[HSE06 on r2SCAN geometries] amorphous InGaZnO4, Ga atom (bonded to 4 O; 2.65 Å from the defect) at interstitial H (charge -1; as a hydroxyl; nearest metals Zn at 2.5 Å, Ga at 2.7 Å, Zn at 2.7 Å, In at 2.8 Å and Zn at 2.8 Å) (remark: such values missed their lab check; a learned potential made the glass; metals trap two of the electrons, and in HSE06 such forms are almost never as stable as charge +1; includes a lasting rearrangement of the glass): NQCC C_Q for Ga-71 = -15.1 MHz